Calculated properties

1. Co2AlGe in P4/mmm, using the Co2AlSi cell parameters: LDA (VWN) density of states within about 0.2 eV of the Fermi level 0.667 states/eV per atom, mean Fermi velocity 3.043 10⁵ m/s, spin polarisation near the Fermi level -6.39 %, largest spin moment on one atom 0.413 μB
2. TaMoSSe3 in P3m1: r2SCAN+D3(BJ) lowest optical phonon at the zone centre (negative if imaginary) 21.74 cm⁻¹
3. LiO8 in Cm, at 3 GPa: BEEF-vdW computed band gap 0.0 eV
4. Cu2Al2S3Te in C2, +2.25% biaxial strain in the (100) plane: DFT (PBEsol) energy relative to the unstrained cell 5.173 meV/atom, mean in-plane stress, positive in tension 1.810 GPa
5. TeSe2 in C2, -0.8% uniaxial strain along [010]: rVV10 (remark: doubtful: it relaxed to a cell whose proportions differ from the given one's by over 8%) energy relative to the unstrained cell 0.116 meV/atom, uniaxial stress, positive in tension -0.181 GPa
6. Sn2PbSi in C2: hybrid DFT (HSE06) formation energy 0.2 eV per atom
7. TiTaNbRu3 in P4mm: OFR2 density of states within about 0.2 eV of the Fermi level 0.772 states/eV per atom
8. SiWO5 in Amm2: r2SCAN+rVV10 (remark: doubtful: it includes the strain energy of another functional's geometry) formation energy -2.2 eV per atom
9. TiReSeTe3 in P3m1: HISS (remark: doubtful) largest spin moment on one atom 0.064 μB
10. Ti2ZrNi in P4/mmm: PET-OMat-S (machine-learned potential) (remark: without LO-TO splitting) highest zone-center phonon frequency 242 cm⁻¹
11. Mg5Cd3C4 in P-43m: DFT (PBEsol) volume 14 Å³ per atom
12. Na3LiH4Te4 in P1: DFT-LDA (remark: doubtful: it includes the strain energy of another functional's geometry) formation energy -0.4 eV per atom
13. In5P4Sb in Imm2, biaxial ε∥ = -2.4%, (100) plane: optB86b-vdW computed smallest direct gap 0.165 eV
14. V2Ru2CoPt3 in Fmmm: DFT (r2SCAN) volume 14 Å³ per atom
15. CaS2O6 in R3: HSE06+D3(BJ) bulk modulus 14 GPa
16. Ag3TaTe4 in P-43m: DFT (r2SCAN) (remark: without LO-TO splitting) highest zone-center phonon frequency 199 cm⁻¹
17. Ba3Sn2O7 in Cmmm: DFT (PBEsol) volume 16 Å³ per atom
18. Nb2AgC in P63/mmc: MS-PBEl density of states within about 0.2 eV of the Fermi level 0.520 states/eV per atom
19. Ti3B4 in Immm: rSCAN (remark: doubtful: it includes the strain energy of another functional's geometry) formation energy -1.0 eV per atom
20. TiPd4 in I4/m: DFT-LDA density of states within about 0.2 eV of the Fermi level 1.012 states/eV per atom
21. InGaN2 in P-4m2, at 15 GPa: PET-OMat-S (machine-learned potential) volume 13 Å³ per atom
22. Ga2Se2S in Cm: r2SCAN+D3(BJ) mean electron effective mass 0.20 electron masses
23. HgBe4S5 in I-4m2, -2% uniaxial strain along [110]: DFT (r2SCAN) energy relative to the unstrained cell 1.925 meV/atom, uniaxial stress, positive in tension -1.855 GPa
24. RuRh2Ga3 in P4/mmm: DFT (r2SCAN) resistivity times mean free path, ρλ (along c) 17.46 10⁻¹⁶ Ω m²
25. Ti2WAl5 in Pmmm: SCAN computed band gap 0.0 eV
26. Fr2AgScBr2Cl4 in I4/mmm: DFT (PBEsol) lowest optical phonon at the zone centre (negative if imaginary) 27.37 cm⁻¹, mean electronic relative permittivity 3.884, long-wavelength refractive index (mean over directions) 1.971, birefringence (extraordinary less ordinary index) 0.080
27. Be2Ru in P63/mmc: DFT (PBEsol) resistivity from phonons at 300 K (in the basal plane) 41.07 μΩ cm, resistivity from phonons at 300 K (along c) 36.15 μΩ cm, electron-phonon coupling constant λ 0.625, electrons' mean free path at 300 K 2.986 nm
28. LiAgGa2S4 in I-42m: DFT (r2SCAN) lowest optical phonon at the zone centre (negative if imaginary) 60.37 cm⁻¹
29. Cu2TlAlSe3S in P1: hybrid DFT (HSE06) volume 23 Å³ per atom
30. Mg2HfZr7Zn2 in I4mm, uniaxially strained by +3% along [001], zero transverse strain: DFT (PBEsol) (remark: without LO-TO splitting) highest zone-center phonon frequency 221 cm⁻¹
31. WTiSiN in Pmm2: DFT (PBEsol) formation energy -0.6 eV per atom
32. Ti6Al2As in P-62m: DFT (PBEsol) density of states within about 0.2 eV of the Fermi level 0.852 states/eV per atom, shear modulus (Hill average) 63.46 GPa, Young's modulus (Hill average) 163.6 GPa, elastic constant C11 217.4 GPa, elastic constant C12 80.16 GPa, elastic constant C13 105.0 GPa